Simulation summary

Sc3AlGaN5 (space group Imm2) / DFT (r2SCAN) / calculated band gap 1.09 eV
Al₂NbZr₃N₂ (space group P3m1) / PET-MAD-S 1.6 (machine-learned potential) / polycrystalline shear modulus in the Voigt-Reuss-Hill approximation 101.9 GPa / E_Hill 248.8 GPa / elastic constant C11 273.4 GPa / elastic constant C12 77.34 GPa / elastic constant C13 94.96 GPa / elastic constant C33 256.4 GPa
C₆H₆N₂O₄S (space group Cc), at a pressure of 1.5 GPa / r2SCAN+D3(BJ) (remark: doubtful) / harmonic mean of the directional hole effective masses 2.514 m0
Bi₃In₃Au (space group Fmm2), keeping the CuIn₃Bi₃ lattice / hybrid DFT (HSE06) / calculated band gap 0.00 eV
CuBaSbTe₃ (space group P2₁/m) / r2SCAN0 / calculated minimum direct energy gap 1.920 eV
CsHSe (space group P2₁/m) / vdW-DF2 / formation energy from the elements -0.77 eV/atom; vs experiment: CsHSe (Pm-3m): formation enthalpy -36.7 kcal/mol (298 K)
D019 Co₃Mo (space group P6₃/mmc), ε_[1-100] = -1%, uniaxial / DFT (r2SCAN) / net magnetic moment μ 0.38 Bohr magnetons per atom
Fe₃NiO₆ (space group Cmmm), uniaxially strained by -4.5% along [001], zero transverse strain / hybrid DFT (HSE06) / calculated band gap 0.00 eV
CrFe3 (space group Pm-3m) / DFT (PBEsol) (remark: doubtful) / electronic DOS in a window of about ±0.2 eV centered on the Fermi energy 1.005 states/eV per atom / ⟨v_F⟩ 3.352 10⁵ m/s / spin polarization P close to the Fermi level -41.85 % / polycrystalline shear modulus in the Voigt-Reuss-Hill approximation 150.3 GPa / E_Hill 369.6 GPa / elastic constant C11 354.1 GPa
TaSSe, two-dimensional structure / DFT (LDA) (remark: doubtful) / work function φ 5.93 eV
LaGd2SnO (space group P4/mmm) / hybrid DFT (HSE06) (remark: not the ground state) / average volume per atom 23.9 Å3/atom
Mg₅SSeTe₃ (space group R3m) / DFT (LDA) / harmonic mean of the directional hole effective masses 0.488 m0
Ag13In3 (space group Amm2), +2% uniaxial strain along [100] / DFT (r2SCAN) / average volume per atom 18.2 Å3/atom
TaPd (space group P4/nmm), +2% uniaxial strain along [100] / MS-PBEl / average volume per atom 16.3 Å3/atom
Ni₂FeCa₄C₅ (space group C2/m), -3% (001) biaxial strain / hybrid DFT (HSE06) (remark: not the ground state) / calculated band gap 0.00 eV
AlPd₇ (space group I4/mmm) / HSE12 / average volume per atom 14.7 Å3/atom